When Heusler Ru2CrGe is calculated with DFT (r2SCAN), the distance to the convex hull is 0.0 meV per atom, the cohesion energy is 5.29 eV/atom and the density is 10.23 g/cm3. When p-type carriers in 4H-tin disulfide is calculated with r2SCAN + spin-orbit coupling, the (S²σ/τ)_max at T = 300 K is 26 ×10¹⁰ W/(m K² s), the (S²σ/τ)_max at T = 600 K is 63 ×10¹⁰ W/(m K² s) and the (S²σ/τ)_max at T = 900 K is 90 ×10¹⁰ W/(m K² s).